Simulation summary

BaGe2 (P-3m1) by PBEsol → ωln 13.4 meV, λep⟨(ħω)²⟩ 50 meV²
lanthanum nickel silicide LaNiSi (I4_1md) by PBEsol → ωln 13.8 meV, defect-free London length λL 96 nm, clean-limit coherence length 65 nm, superconducting gap anisotropy on the Fermi surface 31 %, λep⟨(ħω)²⟩ 228 meV²
Li-Sc-Al compound LiScAl6 (Fm-3m) by PBEsol → ωln 26.8 meV, defect-free London length λL 37 nm, clean-limit coherence length 6656 nm, λep⟨(ħω)²⟩ 304 meV²
Ti2TlC MAX phase by PBEsol → ωln 28.3 meV, λep⟨(ħω)²⟩ 195 meV²
strontium gold gallium silicide SrAu2GaSi (P4/nmm) by PBEsol → ωln 8.1 meV, defect-free London length λL 49 nm, clean-limit coherence length 499 nm, superconducting gap anisotropy on the Fermi surface 29 %, λep⟨(ħω)²⟩ 112 meV²
titanium oxide Ti3O (P-31m) by PBEsol → ωln 24.5 meV, defect-free London length λL 91 nm, clean-limit coherence length 152 nm, superconducting gap anisotropy on the Fermi surface 28 %, λep⟨(ħω)²⟩ 396 meV²
calcium zinc boride CaZnB2 (R3m) by PBEsol → ωln 25.2 meV, defect-free London length λL 90 nm, clean-limit coherence length 142 nm, superconducting gap anisotropy on the Fermi surface 431 %, λep⟨(ħω)²⟩ 988 meV²
Sr-Ga compound SrGa7 (P4/mmm) by PBEsol → ωln 10.6 meV, defect-free London length λL 40 nm, clean-limit coherence length 2400 nm, λep⟨(ħω)²⟩ 90 meV²
Zr-Ru compound Zr3Ru (P4/mmm) by PBEsol → ωln 16.3 meV, defect-free London length λL 49 nm, clean-limit coherence length 250 nm, superconducting gap anisotropy on the Fermi surface 58 %, λep⟨(ħω)²⟩ 168 meV²
Li2AgCd (Fm-3m) by r²SCAN → ωln 8.1 meV, intrinsic London penetration depth calculated with r²SCAN 30 nm, intrinsic coherence length ξ0 from r²SCAN 1150 nm, λ⟨ω²⟩ (r2SCAN) 178 meV²
Na-Hg-Pb compound Na2HgPb (F-43m) by PBEsol → ωln 5.2 meV, λep⟨(ħω)²⟩ 19 meV²
Cu-Au-Be compound CuAuBe2 (Fm-3m) by PBEsol → ωln 17.0 meV, defect-free London length λL 26 nm, clean-limit coherence length 1281 nm, λep⟨(ħω)²⟩ 418 meV²
CaInSn2 (P4/mmm) by PBEsol → ωln 8.9 meV, defect-free London length λL 35 nm, clean-limit coherence length 268 nm, superconducting gap anisotropy on the Fermi surface 19 %, λep⟨(ħω)²⟩ 88 meV²
lanthanum technetium ruthenium silicide LaTcRuSi2 (I-4m2) by PBEsol → ωln 16.9 meV, defect-free London length λL 67 nm, clean-limit coherence length 535 nm, λep⟨(ħω)²⟩ 237 meV²
Ti2ON (R-3m) by PBEsol → ωln 31.8 meV, defect-free London length λL 39 nm, clean-limit coherence length 162 nm, superconducting gap anisotropy on the Fermi surface 39 %, λep⟨(ħω)²⟩ 726 meV²
Ca-Al compound CaAl4 (I4/mmm) by PBEsol → ωln 14.7 meV, defect-free London length λL 50 nm, clean-limit coherence length 1345 nm, λep⟨(ħω)²⟩ 210 meV²